* dissociative (e,2e) ionization of gas-phase Hf(NH2)3 to NH2⁺ and neutral Hf(NH2)2: B2GP-PLYP-D3(BJ)//ωB97X-D3(BJ) (remark: not checked against measurements; the spin-orbit correction may lower a closed shell slightly too much) 0 K thermochemical limit for the reaction 15.39 eV
* methylated amorphous SiO2 (a model of SiOCH), with 2.8 Si-CH3 and 1.4 OH per nm², reaction O-H* + HfCp(OMe)3 → O-Hf(OMe)3* + CpH (HfCp(OMe)3 = (cyclopentadienyl)trimethoxohafnium), 1.45 nm² cell, gas at 10 Pa: transition-state theory on r2SCAN+rVV10 (remark: this method missed its lab check on sticking probabilities; one patch of a glass that a learned potential made; the slab may have a lower form; with estimated vibrations) log10 of the site-normalized net reaction rate in s⁻¹ at 150 °C, with competing channels neglected -2.9, log10 of the site-normalized net reaction rate in s⁻¹ at 250 °C, with competing channels neglected -3.2, log10 of the site-normalized net reaction rate in s⁻¹ at 350 °C, with competing channels neglected -3.4, log10 of the site-normalized net reaction rate in s⁻¹ at 450 °C, with competing channels neglected -3.6
* AlF on the (211) surface of rhodium: detailed balance with unit sticking on r2SCAN+rVV10//rev-vdW-DF2 (remark: the same calculation in rev-vdW-DF2 missed its lab check on binding energies; the slab's lower magnetic state isn't used) log10(k_des/s⁻¹) at 200 °C -31.1, log10(k_des/s⁻¹) at 300 °C -23.0, log10(k_des/s⁻¹) at 400 °C -17.3
* a free-standing (201) film of 5 cation layers cut from antipolar orthorhombic (Pbca) HfO2, indexed on a 10.0 × 5.2 × 5.0 Å cell, bare: r2SCAN+rVV10 (remark: not checked against measurements; it may have no barrier to the lower form; only metastable; the k-mesh can miss a band edge) χ (from bulk CBM, face with higher E_vac) 2.25 eV, Eea relative to the bulk conduction-band edge (face with the lower vacuum energy) 1.92 eV